Simulation summary

With r2SCAN+D4, we obtain for AlSiSe (R3̄m) a volumetric mass density of 3.01 g/cc. Calculations on HfGeSi (Cmcm) with r2SCAN+rVV10 yield a plasma frequency along the a axis of 4.03 eV, a b-axis plasma frequency of 2.17 eV, a c-axis plasma frequency of 3.88 eV and a largest principal plasma frequency of 4.03 eV. With r2SCAN+U, we obtain for indium vanadium oxide (InV₃O₉) (C2/c) a formation energy per atom of -2.25 eV atom⁻¹. With r2SCAN+rVV10, we obtain for Y₂AsTe (101̄7) (R3̄m) a work function Φ of 3.46 eV. Calculations on orthorhombic silicon diarsenide with r2SCAN+rVV10 yield a largest principal value of the r2SCAN BTE lattice thermal conductivity tensor at 300 K of 42.77 W m⁻¹ K⁻¹. With Boltzmann equation in PET-MAD, on a structure that the potential relaxed and DFT didn't, we obtain for Be3Se2S (I-4m2) (temperature: 300) a κC/(κP + κC) at 300 K (phonon BTE, ML potential) of 0.20 %, a four-phonon scattering fraction for heat-carrying phonons at 300 K (BTE, MLIP) of 5.0 %, a Λ50 at 300 K (phonon BTE, MLIP) of 215.5 nm, an a-axis lattice thermal conductivity at 300 K (BTE, machine-learned potential) of 80.27 W m⁻¹ K⁻¹, a bb component of the lattice thermal conductivity tensor at 300 K (BTE with MLIP force constants) of 80.27 W m⁻¹ K⁻¹ and a lattice thermal conductivity along the c axis at 300 K (BTE, MLIP) of 49.62 W m⁻¹ K⁻¹. Calculations on hafnium telluride (HfTe₄) (P2₁/m) with vdW-DF3-opt2 yield a magnetic moment per atom of 0.00 Bohr magnetons per atom. Calculations on CdIn₂GeN₄ (I4̄2m) (carriers: holes) with DFT-HSE06 yield a HSE06 minimum direct VB1–VB2 splitting near the VBM of 0.10 eV.